DFT results

r²SCAN gives Mg2PdZn6 (C2/m) an elastic stiffness constant C46 of -2.2 GPa.
r²SCAN+U+rVV10 gives MoBr3 (P63/mcm) an elastic stiffness constant C11 of 24.0 GPa, an elastic stiffness constant C12 of 6.0 GPa, an elastic stiffness constant C13 of 4.4 GPa, an elastic stiffness constant C33 of 58.8 GPa and an elastic stiffness constant C44 of 1.9 GPa.